Crystal, Space group, System, Theory, Remark, Work function [eV]
RuPt₅Pd₄, "P4/mmm, No. 123", "(110) surface plane, 5.8 Å thick film", HSE06 hybrid DFT, -, 5.34
BaPdSbO₆, "P312, No. 149", "(112̄0) surface plane, 5.3 Å thick film", DFT (PBEsol), -, 6.57
ZrIrSi, -, "film with its surfaces parallel to the (100) planes, ~13 Å thick, outermost Si replaced by Ge", DFT (PBEsol), -, 4.69
NbRu5Al4, P4/mmm, "(110) surface, 8.6 Å film", r²SCAN+D3(BJ)-ATM, -, 4.69
Zr₂NiZn₃, "P6₃/mmc, No. 194", "(101̄0) surface plane, 4.4 Å thick film", HISS, -, 3.44
Sc₂S, "P6₃/mmc, No. 194", "(101̄0) surface plane, 5.9 Å thick film", HSEsol, -, 3.37
LaAuGe, "P6̄m2, No. 187", "(112̄0) surface plane, 11.0 Å thick film", r2SCAN meta-GGA, -, 3.74
MgNb₂Rh₃, "P4/mmm, No. 123", "(110) surface plane, 8.3 Å thick film", r2SCAN meta-GGA, -, 4.42
LaRh₂B₂N, "I4/mmm, No. 139", "(100) surface plane, 5.8 Å thick film", r²SCAN+rVV10, -, 3.93
SrGa₂Al, "Pnma, No. 62", "(001) surface plane, 5.7 Å thick film", DFT (PBEsol), doubtful, 3.47
Sr₂CaMg₃, "P4/mmm, No. 123", "(110) surface plane, 5.7 Å thick film", HSEsol, -, 2.76
V₅Mo₄, "I4/mmm, No. 139", "(110) surface plane, 12.9 Å thick film", HSE06 hybrid DFT, -, 4.79
Ti₃V₂C₅, -, "film with its surfaces parallel to the (010) planes, ~8 Å thick, outermost Ti replaced by Zr", DFT (PBEsol), -, 3.59
Y₃PtIn₃Sn₂, -, "film with its surfaces parallel to the (101̄0) planes, film thickness ~13 Å, plane indexed on the ordered lattice, Ge replacing the outermost Sn atoms", HSE12s+SOC, -, 3.37
Pd₂Te₃, "R3̄c, No. 167", "(101̄1) surface plane, 11.5 Å thick film", r2SCAN meta-GGA, -, 5.04
Nb3Al2, P4/mbm, "(100) surface, 7.0 Å film", r2SCAN meta-GGA, -, 4.18
Nb₂W₂Mo, "Fmm2, No. 42", "(110) surface plane, 7.8 Å thick film", r2SCAN meta-GGA, -, 4.00
Sc₃Hf₄Zr₄, "Immm, No. 71", "(110) surface plane, 7.7 Å thick film", r²SCAN+SOC, -, 4.20
Ti₄IrAu, "P4/mmm, No. 123", "(110) surface plane, 6.4 Å thick film", r2SCAN meta-GGA, -, 4.02
BaLaAl₂Ge₂, "P3̄m1, No. 164", "(112̄0) surface plane, 8.6 Å thick film", HSE06 hybrid DFT, -, 3.61
MoZn₃, "Pm3̄m, No. 221", "(111) surface plane, 11.0 Å thick film", rev-vdW-DF2, -, 4.69
L12 PdCu₃, -, "(311) surface plane, 6.6 Å thick film", HSE06 hybrid DFT, -, 4.55
Mg₂Ru₂P, "P4/mbm, No. 127", "(100) surface plane, 12.0 Å thick film", r²SCAN+SOC, -, 3.53
WTiSiC3, P3m1, "(11-20) surface, 6.3 Å film", r²SCAN+SOC, -, 4.06
TaWMo, "Fmm2, No. 42", "(100) surface plane, 6.4 Å thick film", DFT (PBEsol), -, 4.12
copper germanium sulfide (Cu₂GeS₃), "Imm2, No. 44", "(100) surface plane, 5.6 Å thick film", DFT (PBEsol), -, 5.22
Pd8ZnIn2, C2/m, "(110) surface, 11.7 Å film", r²SCAN+SOC, -, 4.45
CoPdSn₂, "P3̄m1, No. 164", "(101̄0) surface plane, 10.2 Å thick film", r2SCAN meta-GGA, -, 4.24
Ba₄CaAg, "P4/mmm, No. 123", "(110) surface plane, 5.8 Å thick film", HSE06 hybrid DFT, -, 2.33
NbMoSe4, -, "neutral Se vacancy (next to 2 Mo and 1 Nb) in a sheet, 36-atom cell", optB88-vdW, -, 5.41
NbWS₃Se, -, "antimony replacing selenium in a sheet, 1 out of 6", r2SCAN meta-GGA, doubtful, 5.93
CaAgCuSi2, I-4m2, "(100) surface, 4.1 Å film", r²SCAN+rVV10+SOC, -, 3.63